ZrSiO4 [I41/amd], vacancy of O next to a vacancy of O, charge +1, spin 1/2, about C2v symmetry by DD-PBE0 on HSE06 geometries -> net spin on all the O atoms 0.27 electrons, net spin on all the Si atoms 0.37 electrons, net spin on all the Zr atoms 0.36 electrons
rutile stannic oxide, substitutional Zn impurity at the Sn site, charge -1, spin 1/2, about Cs symmetry by r2SCAN on HSE06 geometries -> net spin on all the O atoms 1.02 electrons, net spin on all the Sn atoms -0.02 electrons, net spin on all the Zn atoms 0.00 electrons
zinc(II) oxide (ZnO), substitutional Rh impurity at the Zn site, charge 0, spin 3/2, about C3v symmetry by HSE06 -> net spin on all the O atoms 0.60 electrons, net spin on all the Rh atoms 2.35 electrons, net spin on all the Zn atoms 0.05 electrons
rutile TiO2 [P42/mnm], Os on Ti's site, charge +1, spin 3/2, about D2h symmetry by DD-PBE0 on HSE06 geometries -> net spin on all the O atoms 0.91 electrons, net spin on all the Os atoms 1.93 electrons, net spin on all the Ti atoms 0.16 electrons
monoclinic zirconium dioxide [P2₁/c, No. 14], substitutional Zn impurity at the Zr site, charge -1, spin 1/2, about C1 symmetry by PBEsol on HSE06 geometries (remark: this charge is never the stable one) -> net spin on all the O atoms 1.01 electrons, net spin on all the Zn atoms 0.01 electrons, net spin on all the Zr atoms -0.03 electrons
α-quartz SiO2 [P3221], Zr on Si's site next to interstitial O, charge -1, spin 1/2, about C1 symmetry by HSE06 -> net spin on all the O atoms 1.04 electrons, net spin on all the Si atoms -0.01 electrons, net spin on all the Zr atoms -0.02 electrons
tetragonal STO [I4/mcm, No. 140], substitutional vanadium impurity at the Ti site, charge 0, spin 1/2, about C1 symmetry by PBEsol on HSE06 geometries (remark: some of the distortion may be the host's own) -> net spin on all the O atoms 0.04 electrons, net spin on all the Sr atoms 0.01 electrons, net spin on all the Ti atoms 0.22 electrons, net spin on all the V atoms 0.73 electrons